Relaxed structures from a DFT study of Fe on Al's site in LaAlO3 (R-3c)

They can include metastable forms and reference structures, such as a clean host or a free molecule. Learned potentials proposed many of the starting structures, and made any amorphous part.

A periodic cell (Al31FeLa32O96, charge +1, net moment 4 μB), relaxed in HSE06:
160
Lattice="0 0 -13.1112 0 -12.3987 4.3704 -10.7376 6.1994 4.3704" pbc="T T T"
O -1.381 -0.563 -12.005
O -0.198 -4.646 -9.839
O -1.27 -2.156 -9.831
O -2.873 -0.002 -9.846
Al 0 -3.091 -8.754
Al -2.684 -7.745 -8.737
O -1.406 -8.664 -7.672
O -2.488 -6.192 -7.652
O -4.101 -4.038 -7.685
O -5.155 -1.547 -7.651
O -6.774 0.626 -7.68
O -1.408 0.624 -7.675
O -7.863 3.116 -7.661
O -9.509 5.263 -7.708
La -2.704 -10.809 -7.63
O -4.09 -8.371 -7.616
O -6.78 -3.705 -7.616
O -1.412 -3.711 -7.632
La -2.68 -1.55 -7.643
O -9.456 0.925 -7.618
O -4.09 0.932 -7.621
La -5.36 3.095 -7.646
Al -8.033 -4.632 -6.573
Al -2.692 -4.646 -6.562
Al -5.368 -0.001 -6.556
Al 0 0 -6.556
O -1.276 -10.223 -5.489
O -5.572 -7.753 -5.46
La -2.693 -7.74 -5.456
O -3.973 -5.58 -5.495
La -10.735 -3.055 -5.452
La -5.37 -3.1 -5.467
O -2.903 -3.093 -5.485
La -0.003 -3.107 -5.472
O -6.65 -0.945 -5.506
O -1.275 -0.933 -5.495
La -8.059 1.547 -5.461
O -5.581 1.545 -5.46
La -2.686 1.551 -5.471
O -9.329 3.728 -5.515
La -0.006 -12.379 -5.431
O -3.959 -9.922 -5.44
O -0.219 -7.737 -5.449
O -6.666 -5.273 -5.436
O -1.283 -5.262 -5.435
O -8.273 -3.122 -5.438
O -9.334 -0.628 -5.436
O -3.959 -0.61 -5.425
Al -2.682 -10.844 -4.37
Al -5.382 -6.2 -4.371
Al 0 -6.2 -4.371
Al -2.684 -1.558 -4.377
Al -8.052 -1.54 -4.366
Al -5.369 3.099 -4.371
O -2.487 -9.294 -3.281
O -4.104 -7.127 -3.302
O -6.802 -6.816 -3.254
La -2.691 -4.661 -3.287
La -8.024 -4.621 -3.256
O -5.185 -4.648 -3.284
O -6.772 -2.465 -3.302
O -1.413 -2.517 -3.344
La -10.736 0.016 -3.272
O -7.835 0.024 -3.3
La -5.37 -0.004 -3.284
O -2.463 -0.009 -3.259
O -9.458 2.183 -3.316
O -4.096 2.164 -3.309
La -8.052 4.648 -3.271
O -10.539 4.658 -3.292
O -1.411 -6.814 -3.235
O -10.476 -4.571 -3.237
O -4.089 -2.173 -3.249
O -9.452 -2.119 -3.221
O -6.773 2.498 -3.244
Al -8.029 -7.757 -2.167
Al -2.69 -7.755 -2.18
Al -10.729 -3.064 -2.161
Al -5.369 -3.1 -2.186
Al -0.008 -3.136 -2.211
Al -8.047 1.555 -2.192
Al -2.708 1.557 -2.204
O -1.285 -4.081 -1.151
O -0.198 -10.858 -1.08
O -3.964 -8.698 -1.128
O -6.641 -8.363 -1.063
O -1.279 -8.383 -1.056
O -8.274 -6.191 -1.113
La -5.367 -6.196 -1.087
O -2.902 -6.224 -1.072
La -0.001 -6.216 -1.1
O -6.648 -4.027 -1.123
O -3.965 -3.735 -1.07
O -5.552 -1.552 -1.088
La -2.713 -1.579 -1.116
O -0.261 -1.629 -1.135
La -8.046 -1.539 -1.085
O -9.327 0.614 -1.137
O -3.935 0.616 -1.118
O -6.633 0.927 -1.07
O -8.25 3.094 -1.091
La -5.377 3.104 -1.097
O -9.324 -3.683 -1.028
Al 0 -9.308 0.012
Al -2.685 -4.66 -0.006
Al -8.053 -4.642 0.005
Al -5.355 0 -0.001
Fe 0 0 -0.001
Al -8.055 4.644 -0.002
O -1.408 -9.928 1.143
O -5.156 -7.745 1.089
La -2.679 -7.747 1.089
O -6.778 -5.59 1.053
O -1.403 -5.572 1.064
O -9.462 -5.267 1.123
O -4.088 -5.255 1.134
La -10.735 -3.093 1.1
O -7.835 -3.107 1.113
La -5.368 -3.1 1.095
O -2.465 -3.078 1.066
La -0.002 -3.145 1.081
O -9.454 -0.938 1.063
O -4.071 -0.927 1.065
O -6.765 -0.62 1.123
O -10.518 1.537 1.077
La -8.044 1.54 1.084
O -5.165 1.553 1.088
O -6.778 3.722 1.068
O -9.461 4.023 1.117
La -10.732 6.179 1.06
Al -5.369 -6.199 2.184
Al 0 -6.2 2.185
Al -8.045 -1.554 2.19
Al -2.704 -1.568 2.201
Al -5.369 3.099 2.184
O -6.647 -7.132 3.249
O -1.282 -7.125 3.246
O -3.957 -2.495 3.244
O -6.647 2.171 3.245
O -1.228 -11.463 3.336
O -2.874 -9.316 3.289
O -9.33 -6.824 3.303
O -3.963 -6.826 3.308
O -5.582 -4.653 3.279
La -2.688 -4.662 3.283
La -8.057 -4.65 3.272
O -9.326 -2.489 3.26
O -6.636 -2.162 3.313
O -8.249 -0.008 3.28
La -5.374 0.002 3.28
O -9.331 2.464 3.3
La -8.034 4.609 3.258
Al -5.369 -3.1 4.37
Al -8.053 1.545 4.365
O -7.864 -6.198 5.474
La -5.363 -6.202 5.459
O -9.467 -4.044 5.459
O -10.54 -1.554 5.467
La -8.049 -1.538 5.456
O -9.356 -5.637 7.634

A periodic cell (Al31FeLa32O96, net moment 5 μB), relaxed in HSE06:
160
Lattice="0 0 -13.1112 0 -12.3987 4.3704 -10.7376 6.1994 4.3704" pbc="T T T"
La -2.682 -4.654 -9.832
O -0.181 -4.651 -9.833
O -1.239 -2.165 -9.84
O -2.891 -0.012 -9.805
La 0.001 -0.001 -9.823
La -8.035 4.634 -9.837
Al -8.05 1.546 -8.74
Al -2.686 1.548 -8.739
O -1.439 -8.686 -7.652
O -1.442 -3.712 -7.656
O -5.171 -1.549 -7.651
O -6.803 0.601 -7.654
O -2.498 -6.199 -7.648
La -0.002 -6.193 -7.645
O -4.128 -4.044 -7.645
La -2.683 -1.549 -7.648
O -1.435 0.617 -7.644
O -4.121 0.948 -7.637
O -7.845 3.082 -7.637
O -9.467 5.197 -7.607
Al -2.684 -4.649 -6.557
Al -5.368 0 -6.556
Al 0 0 -6.556
Al -8.037 4.635 -6.542
O -1.25 -10.244 -5.465
O -3.932 -9.918 -5.469
O -5.548 -7.752 -5.462
La -2.688 -7.75 -5.462
O -0.201 -7.746 -5.457
O -9.229 -5.602 -5.499
O -3.917 -5.592 -5.454
O -6.587 -5.254 -5.482
O -1.24 -5.254 -5.468
La -10.733 -3.078 -5.467
O -8.24 -3.102 -5.454
La -5.364 -3.095 -5.468
O -2.877 -3.097 -5.474
La 0.001 -3.098 -5.465
O -6.616 -0.941 -5.466
O -1.247 -0.936 -5.463
O -9.302 -0.619 -5.469
O -3.933 -0.612 -5.462
La -8.052 1.544 -5.46
O -5.565 1.548 -5.461
La -2.683 1.548 -5.465
O -9.28 3.697 -5.436
Al -5.364 -6.198 -4.373
Al 0 -6.2 -4.371
Al -2.684 -1.553 -4.374
Al -8.052 -1.546 -4.37
Al -10.735 3.098 -4.369
Al -5.369 3.099 -4.371
La -5.363 -9.3 -3.274
O -2.497 -9.293 -3.287
La 0 -9.301 -3.277
O -4.124 -7.135 -3.271
O -6.807 -6.809 -3.287
O -1.443 -6.8 -3.28
La -2.689 -4.653 -3.282
La -8.032 -4.641 -3.276
O -5.188 -4.648 -3.279
O -6.803 -2.481 -3.274
O -1.44 -2.509 -3.3
O -4.12 -2.164 -3.278
O -9.485 -2.132 -3.265
O -7.858 0.012 -3.29
La -5.371 -0.003 -3.281
O -2.496 -0.004 -3.279
La 0 0 -3.29
O -9.5 2.16 -3.262
O -4.135 2.153 -3.278
O -6.812 2.499 -3.279
O -10.556 4.652 -3.28
La -8.055 4.651 -3.277
O -10.506 -4.593 -3.245
Al -2.684 -7.75 -2.186
Al -10.733 -3.079 -2.172
Al -5.368 -3.1 -2.186
Al -0.004 -3.121 -2.2
Al -8.053 1.55 -2.186
O -0.182 -10.852 -1.091
O -3.925 -8.699 -1.093
O -6.602 -8.353 -1.094
O -1.238 -8.36 -1.11
O -8.241 -6.196 -1.093
La -5.366 -6.196 -1.091
O -2.879 -6.212 -1.082
O -1.252 -4.068 -1.107
O -6.617 -4.035 -1.094
O -9.297 -3.691 -1.071
O -3.934 -3.719 -1.098
O -5.55 -1.552 -1.092
La -2.705 -1.559 -1.097
O -0.231 -1.607 -1.127
La -8.048 -1.547 -1.09
O -9.294 0.601 -1.092
O -3.93 0.61 -1.085
O -6.613 0.936 -1.101
O -8.24 3.094 -1.085
La -5.375 3.101 -1.098
Al -0.002 -9.298 -0.003
Al -2.685 -4.654 -0.002
Al -8.053 -4.647 0.002
Al -5.373 -0.002 0.001
Fe 0 0 -0.001
O -1.457 -9.896 1.064
O -5.172 -7.748 1.09
La -2.685 -7.744 1.088
O -6.804 -5.588 1.09
O -1.435 -5.581 1.097
O -9.49 -5.264 1.091
O -4.121 -5.259 1.094
O -7.86 -3.103 1.102
La -5.373 -3.104 1.096
O -2.497 -3.098 1.083
La -0.003 -3.122 1.094
O -9.497 -0.946 1.096
O -4.151 -0.945 1.111
O -6.82 -0.608 1.082
O -1.508 -0.598 1.128
O -10.536 1.546 1.086
La -8.049 1.55 1.09
O -5.189 1.552 1.09
O -6.805 3.718 1.097
O -9.487 4.044 1.093
Al -2.7 -10.835 2.17
Al -5.369 -6.2 2.184
Al 0 -6.2 2.184
Al -8.053 -1.551 2.185
Al -2.704 -1.557 2.199
Al -5.369 3.099 2.184
O -1.27 -11.397 3.235
O -2.892 -9.282 3.265
O -6.616 -7.148 3.266
O -1.249 -7.133 3.278
O -9.302 -6.817 3.273
O -3.935 -6.801 3.282
La -8.054 -4.65 3.275
O -5.566 -4.651 3.279
O -9.295 -2.488 3.284
O -3.927 -2.506 3.282
O -6.609 -2.155 3.273
La -10.735 -0.007 3.273
O -8.24 -0.001 3.276
La -5.373 0.001 3.281
O -6.617 2.165 3.277
O -9.299 2.486 3.28
Al -8.051 -7.748 4.367
Al -2.687 -7.746 4.368
Al -5.368 -3.1 4.37
O -7.846 -6.188 5.434
La -2.702 -10.834 5.465
O -4.12 -8.364 5.463
La -5.363 -6.201 5.458
O -9.498 -4.035 5.469
O -6.81 -3.694 5.458
O -10.556 -1.549 5.461
La -8.055 -1.546 5.46
O -9.488 0.933 5.462
Al -8.033 -4.643 6.541
